Simulation summary

Q: What does MACE-MPA-0 (machine-learned potential) give for the (001) surface of CoAl2 (P2/m) (film 19.0 angstroms in thickness)?
A: The γ_surf is 1.64 J/m2.

In the lab, Fe (δ, Im-3m) shows a mean surface energy of 2.22 J/m² (high temperature, printed temperature unit doubtful).
Q: What does LDA give for the (001) surface of bcc Fe (Im-3m) (14.2 Å film) (remark: doubtful: it includes the strain energy of another functional's geometry)?
A: The γ_surf is 3.60 J/m2.

Q: What does LDA give for the (110) surface of rutile germanium oxide (film 15.9 angstroms in thickness) (remark: doubtful: it includes the strain energy of another functional's geometry)?
A: The γ_surf is 1.30 J/m2.

Task: estimate the GGA-PBE result for the (010) surface of zirconium diphosphide (Pnma) (film 7.0 angstroms in thickness) (remark: doubtful: it includes the strain energy of another functional's geometry).
Answer: γ_surf 1.37 J/m2

Q: What does revPBE give for the (100) surface of YTiGe (P4/nmm) (film 8.0 angstroms in thickness) (remark: doubtful: it includes the strain energy of another functional's geometry)?
A: The γ_surf is 1.54 J/m2.

Task: estimate the rigid-ion Morse (force field) result for the (11-20) surface of MgZnO2 (R-3m) (film 4.5 angstroms in thickness).
Answer: γ_surf 2.01 J/m2

Q: What does LDA give for the (10-11) surface of Ni6MoSi6 (P6/mmm) (film 11.0 angstroms in thickness) (remark: doubtful: it includes the strain energy of another functional's geometry)?
A: The γ_surf is 2.28 J/m2.

Q: What does MACE-MPA-0 (machine-learned potential) give for the (11-20) surface of Zn2SSe (P3m1) (film 7.7 angstroms in thickness)?
A: The γ_surf is 0.32 J/m2.

Q: What does GGA-PBE give for the (100) surface of SnMgO2 (P4/nmm) (film 7.8 angstroms in thickness)?
A: The γ_surf is 0.87 J/m2.

Task: estimate the PET-OMat-S (machine-learned potential) result for the (010) surface of Sc2AlN3 (C2/c) (film 4.6 angstroms in thickness).
Answer: γ_surf 2.69 J/m2

Task: estimate the PBEsol+D3(BJ) result for the (010) surface of MgBe3O4 (Cm) (4.3 Å film) (remark: doubtful: it includes the strain energy of another functional's geometry).
Answer: γ_surf 1.88 J/m2

Task: estimate the SevenNet-l3i5 (machine-learned potential) result for the (100) surface of D022 titanium trialuminide (I4/mmm) (film 5.7 angstroms in thickness).
Answer: γ_surf 1.58 J/m2